First-principles data

We ran r²SCAN linear response, Monte Carlo on rhombohedral Ag1 O3 Os1 (space group R-3c) and found that its Néel point calculated by the linear-response method is 599 K.
When tetragonal Bi1 Cr1 O3 (space group I-42d) is calculated with r²SCAN+U, the E_f is -1.69 eV per atom.
We ran a study of an altermagnet's splitting in HSE06 (with r²SCAN+U's k-mesh correction) on ScWO3 (space group R3c) and found that its average altermagnetic splitting ⟨ΔE⟩ from HSE06 is 0.025 eV.
In the lab, Cl3 K1 Mn1 (tetragonal perovskite) shows a density of 2.67 g/cm³ (flotation in toluene). We ran r²SCAN+U+rVV10 on orthorhombic Cl3 K1 Mn1 (space group Imma) and found that its theoretical density is 2.70 g cm⁻³ and its decomposition energy (negative if stable) is 14 meV/atom.
We ran HSE06 hybrid DFT on NaBiO2 (space group Cc) and found that its computed smallest direct gap is 2.27 eV.
When Rb2O3 (space group I-43d) is calculated with GGA-PBE, the computed band gap is 0.00 eV.
We ran r²SCAN+rVV10 on monoclinic As2 Mn1 S2 Se2 (space group C2/c) and found that its theoretical density is 4.46 g cm⁻³, its decomposition energy (negative if stable) is 40 meV/atom and its cohesive energy per atom is 3.40 eV per atom.
We ran r²SCAN+D4 on monoclinic As2 Cl6 O2 (space group C2/m) and found that its magnetic moment per atom is 0.00 Bohr magnetons per atom.
We ran r2SCAN meta-GGA on monoclinic Bi2 Cl2 F2 O1 (space group C2/m) and found that its volume per atom is 20.0 A^3/atom.
When Mg3O(CN2)2 (space group P-3m1) is calculated with HSE06 hybrid DFT, the computed band gap is 4.98 eV.
We ran r2SCAN meta-GGA on Y3Pd2Si (space group Pnma) and found that its magnetic moment per atom is 0.00 Bohr magnetons per atom.
When Sr3Al2N4 (space group Pnna) is calculated with HSE06 hybrid DFT, the volume per atom is 15.6 A^3/atom.
We ran harmonic phonons (r²SCAN+U, with PBEsol's Born charges) on TiF2 (space group Fm-3m) and found that its lowest optical phonon frequency at Γ from r2SCAN+U (negative if imaginary) is 317 1/cm, its highest zone-centre mode frequency from r²SCAN+U, neglecting LO–TO splitting is 369 1/cm, its lowest phonon frequency at cell-doubling wave vectors (r2SCAN+U, negative if imaginary) is 169 1/cm, its frequency of the most unstable phonon mode from r²SCAN+U (negative, or 0 if all modes are stable) is 0 1/cm, its upper limit of the r²SCAN+U phonon spectrum is 460 1/cm and its mean phonon wavenumber at the r²SCAN+U level is 289 1/cm.
We ran GGA-PBE on tetragonal Hf1 Ir6 Ta1 (space group P4/mmm) and found that its E_f is -0.74 eV per atom.
When monoclinic As2 Ba1 Mg1 S5 (space group C2) is calculated with r²SCAN+rVV10, the magnetic moment per atom is 0.00 Bohr magnetons per atom.
We ran HSE06+D3 on tetragonal Ba3 Hf2 O7 (space group I4/mmm) and found that its computed band gap is 1.50 eV.
We ran r²SCAN+rVV10 on K2CuVS4 (space group Fddd) and found that its E_f is -1.19 eV per atom.
When orthorhombic F6 K1 Pa1 (space group Cmme) is calculated with r2SCAN meta-GGA, the E_f is -3.90 eV per atom.
When vacancy-ordered double perovskite Cs2PdBr6 (space group Fm-3m) is calculated with optB86b-vdW, the volume per atom is 32.8 A^3/atom.
When monoclinic Cl3 Cr1 Tl1 (space group C2/c) is calculated with r²SCAN+U+rVV10, the theoretical density is 4.80 g cm⁻³ and the decomposition energy (negative if stable) is -11 meV/atom.
We ran r2SCAN meta-GGA on orthorhombic O6 Rb1 Se1 Ta1 (space group Aem2) and found that its E_f is -1.92 eV per atom.
When rhombohedral Ga1 Mo1 O3 (space group R-3) is calculated with HSE06 hybrid DFT, the volume per atom is 10.5 A^3/atom.
When hexagonal Ni9 Ti1 Zr2 (space group P6_3/mmc) is calculated with r2SCAN meta-GGA, the volume per atom is 12.3 A^3/atom.
We ran r²SCANh on orthorhombic H1 N1 Th1 (space group Pnma) and found that its computed smallest direct gap is 3.49 eV, its theoretical density is 9.15 g cm⁻³ and its decomposition energy (negative if stable) is 16 meV/atom.